Calculated properties

PET-OMat-S (machine-learned potential) run on cubic Cu4PtNb (No. 216) finished: softest optical mode frequency at q = 0 (negative if unstable) = 87.69 cm-1
DFT-LDA run on tetragonal AlInP2 (No. 115) finished: softest optical mode frequency at q = 0 (negative if unstable) = 60.26 cm-1
GFN1-xTB (tight binding) run on orthorhombic AlGa2In2As5 (No. 44) finished: softest optical mode frequency at q = 0 (negative if unstable) = 19.72 cm-1
HSE run on orthorhombic Ni2V3Nb (No. 42) finished: softest optical mode frequency at q = 0 (negative if unstable) = 103.4 cm-1
HSE run on tetragonal Ni2RhSc (No. 123) (remark: doubtful: it relaxed to a cell whose proportions differ from the given one's by over 8%) finished: softest optical mode frequency at q = 0 (negative if unstable) = 152.9 cm-1
optB88-vdW run on HfSn2Te6 (P-3m1) finished: softest optical mode frequency at q = 0 (negative if unstable) = 10.21 cm-1
r²SCAN run on Mg2InN (R-3m) finished: softest optical mode frequency at q = 0 (negative if unstable) = 45.20 cm-1
GGA-PBEsol run on Sn7C (Cm) finished: softest optical mode frequency at q = 0 (negative if unstable) = 15.53 cm-1
GGA-PBEsol run on cubic Pd2HfMg (No. 225), (111) biaxial strain, ε = +2% finished: softest optical mode frequency at q = 0 (negative if unstable) = 88.18 cm-1
GGA-PBEsol run on orthorhombic potassium calcium bromide (KCaBr3) (No. 63), (001) biaxial strain, ε = -2.25% finished: softest optical mode frequency at q = 0 (negative if unstable) = 41.06 cm-1
GGA-PBEsol run on orthorhombic NbTl3O4 (No. 44), external pressure of 2 GPa finished: softest optical mode frequency at q = 0 (negative if unstable) = 32.41 cm-1, mean high-frequency relative permittivity = 5.840, n_∞ (orientational average) = 2.417
PBE0+SOC run on trigonal CsGeO6I (No. 149) finished: softest optical mode frequency at q = 0 (negative if unstable) = 51.26 cm-1